DFT results

At the optB86b-vdW level, a vertical heterostructure of one PtSe₂ monolayer on one polar α-In₂Se₃-type Ga₂Se₃ monolayer (1×1 on 1×1 supercell, polar layer strained to match, on reversing its polarization from pointing away from PtSe₂ to pointing toward it) (remark: not checked against measurements) shows an energy change per unit area of 1.82 meV/Å², a change in the electric potential rise from the lower to the upper vacuum region of 2.164 V and a change in the site-averaged electrostatic potential difference (PtSe₂ minus polar layer) of 1.016 V.

At the optB86b-vdW level, a vertical heterostructure of one BN monolayer on one polar α-In₂Se₃-type In₂Te₃ monolayer (√3×√3 on 1×1 cells, rotated by 30°, the polar layer strained to fit, as the polar layer's dipole switches from away from BN to toward it) (remark: not checked against measurements) shows an energy change per unit area of 0.31 meV/Å², a change in the electric potential rise from the lower to the upper vacuum region of 1.651 V, a ΔVBO (BN VBM − polar-layer VBM) of -0.810 eV and a change in the site-averaged electrostatic potential difference (BN minus polar layer) of 0.802 V.

According to optB86b-vdW, ML Bi₂Se₃ atop polar ML α-In₂Se₃ (1×1 on 1×1 supercell, polar layer strained to match, on reversing its polarization from pointing away from Bi₂Se₃ to pointing toward it) (remark: not checked against measurements) has an energy change per unit area of 1.52 meV/Å² and a change in the site-averaged electrostatic potential difference (Bi₂Se₃ minus polar layer) of 0.996 V.

At the r2SCAN+rVV10 level, a MoS₂ monolayer on a polar single-layer CuInP₂Se₆ substrate (2×2 on 1×1 supercell, polar layer strained to match, on reversing its polarization from pointing away from MoS₂ to pointing toward it) (remark: not checked against measurements) shows an energy change per unit area of -1.55 meV/Å², a change in the electric potential rise from the lower to the upper vacuum region of 0.740 V, a change in the conduction band discontinuity ΔEc (MoS₂ minus polar layer) of -0.395 eV and a change in the site-averaged electrostatic potential difference (MoS₂ minus polar layer) of 0.359 V.